r2SCAN+rVV10 predicts that C16H15BrCl3NO2 (space group P-1) has a N 2p electron count per atom (filled states) of 3.5, a VBM-referenced center of mass of the occupied N 2p partial DOS of -5.97 eV, a Br 4p electron count per atom (filled states) of 5.0, a VBM-referenced center of mass of the occupied Br 4p partial DOS of -2.76 eV, a Cl 3p electron count per atom (filled states) of 5.1 and a VBM-referenced center of mass of the occupied Cl 3p partial DOS of -3.83 eV.
r2SCAN+rVV10 predicts that C16H16Cl2O2Sn (space group Cc) has a Sn 5s electron count per atom (filled states) of 1.1, a VBM-referenced center of mass of the occupied Sn 5s partial DOS of -6.09 eV, a Sn 5p electron count per atom (filled states) of 1.5, a VBM-referenced center of mass of the occupied Sn 5p partial DOS of -2.58 eV, a H 1s electron count per atom (filled states) of 0.7 and a VBM-referenced center of mass of the occupied H 1s partial DOS of -4.80 eV.
DFT-r2SCAN gives intermetallic RhGa12Al6 (space group P-1) an Al 3p electron count per atom (filled states) of 1.9 and a normalized first moment of the occupied Al 3p projected density of states about EF of -4.32 eV.
r2SCAN+rVV10 predicts that K3Ag2CdCl9 (potassium silver cadmium chloride) (space group P-3m1) has a Cl 3p electron count per atom (filled states) of 5.6 and a normalized first moment of the occupied Cl 3p projected density of states about EF of -2.42 eV.
DFT-r2SCAN gives V2CrSi (vanadium chromium silicide) (space group P42/mmc) a V 3d electron count per atom (filled states) of 4.0, a normalized first moment of the occupied V 3d projected density of states about EF of -1.69 eV, a Cr 3d electron count per atom (filled states) of 5.2, a normalized first moment of the occupied Cr 3d projected density of states about EF of -1.89 eV, a Si 3p electron count per atom (filled states) of 3.1 and a normalized first moment of the occupied Si 3p projected density of states about EF of -3.70 eV.
r2SCAN+rVV10 gives K2BaCdAs2 (space group Pmc21) an As 4s electron count per atom (filled states) of 1.8, a VBM-referenced center of mass of the occupied As 4s partial DOS of -9.41 eV, an As 4p electron count per atom (filled states) of 4.8 and a VBM-referenced center of mass of the occupied As 4p partial DOS of -1.17 eV.
DFT-r2SCAN predicts that intermetallic Cu5Au3Zn3 (space group Cm) has a Cu 3d electron count per atom (filled states) of 9.8, a normalized first moment of the occupied Cu 3d projected density of states about EF of -2.79 eV, an Au 5d electron count per atom (filled states) of 9.8, a normalized first moment of the occupied Au 5d projected density of states about EF of -4.97 eV, a Zn 3d electron count per atom (filled states) of 10 and a normalized first moment of the occupied Zn 3d projected density of states about EF of -7.68 eV.
r2SCAN+U gives Li4FeAsO6 (space group C2) an O 2p electron count per atom (filled states) of 5.2 and a VBM-referenced center of mass of the occupied O 2p partial DOS of -2.79 eV.
DFT-r2SCAN gives intermetallic SrScHfPt2 (space group I-4m2) a Sc 3d electron count per atom (filled states) of 1.9, a normalized first moment of the occupied Sc 3d projected density of states about EF of -2.30 eV, a Hf 5d electron count per atom (filled states) of 3.1, a normalized first moment of the occupied Hf 5d projected density of states about EF of -2.39 eV, a Pt 5d electron count per atom (filled states) of 9.0 and a normalized first moment of the occupied Pt 5d projected density of states about EF of -3.97 eV.
DFT-r2SCAN predicts that Ca2Mg3Ga2 (space group C2/m) has a Ga 4s electron count per atom (filled states) of 1.7, a normalized first moment of the occupied Ga 4s projected density of states about EF of -6.11 eV, a Ga 4p electron count per atom (filled states) of 3.6 and a normalized first moment of the occupied Ga 4p projected density of states about EF of -1.89 eV.
r2SCAN+rVV10 predicts that C16H28N2O5S (space group P1) has a N 2p electron count per atom (filled states) of 3.7, a VBM-referenced center of mass of the occupied N 2p partial DOS of -3.79 eV, a S 3p electron count per atom (filled states) of 2.7 and a VBM-referenced center of mass of the occupied S 3p partial DOS of -4.46 eV.
r2SCAN+rVV10 gives C17H12ClNO (space group P-1) a N 2p electron count per atom (filled states) of 3.7, a VBM-referenced center of mass of the occupied N 2p partial DOS of -6.39 eV, a Cl 3p electron count per atom (filled states) of 5.1 and a VBM-referenced center of mass of the occupied Cl 3p partial DOS of -3.60 eV.
DFT-r2SCAN gives Y3BiO3 (yttrium bismuth oxide) (space group C2/m) an Y 4d electron count per atom (filled states) of 1.4, a VBM-referenced center of mass of the occupied Y 4d partial DOS of -5.18 eV, a Bi 6s electron count per atom (filled states) of 1.6, a VBM-referenced center of mass of the occupied Bi 6s partial DOS of -11.22 eV, a Bi 6p electron count per atom (filled states) of 4.0 and a VBM-referenced center of mass of the occupied Bi 6p partial DOS of -2.57 eV.
DFT-r2SCAN predicts that SbOF3 (space group P212121) has a Sb 5s electron count per atom (filled states) of 0.6, a VBM-referenced center of mass of the occupied Sb 5s partial DOS of -7.82 eV, a Sb 5p electron count per atom (filled states) of 0.9, a VBM-referenced center of mass of the occupied Sb 5p partial DOS of -4.37 eV, an O 2p electron count per atom (filled states) of 5.0 and a VBM-referenced center of mass of the occupied O 2p partial DOS of -1.44 eV.
DFT-r2SCAN gives intermetallic HfNi4Ga (space group F-43m) a Hf 5d electron count per atom (filled states) of 3.2, a normalized first moment of the occupied Hf 5d projected density of states about EF of -3.25 eV, a Ni 3d electron count per atom (filled states) of 8.8, a normalized first moment of the occupied Ni 3d projected density of states about EF of -2.24 eV, a Ga 4s electron count per atom (filled states) of 1.2 and a normalized first moment of the occupied Ga 4s projected density of states about EF of -7.57 eV.
r2SCAN+rVV10 predicts that Hg3SnSe2F6 (space group P-3m1) has a Se 4p electron count per atom (filled states) of 4.5, a VBM-referenced center of mass of the occupied Se 4p partial DOS of -1.47 eV, a F 2p electron count per atom (filled states) of 5.7 and a VBM-referenced center of mass of the occupied F 2p partial DOS of -2.07 eV.